Calculated properties

1. amorphous HfSiO₄ with one added Ru atom, q = 0 e, averaged over the simulation cells: r2SCAN (remark: a learned potential made the glass; a saddle is unconfirmed) Bader charge of Ru at the migration saddle point 0.36 e, total magnetic moment at the transition state of migration 1.3 μ_B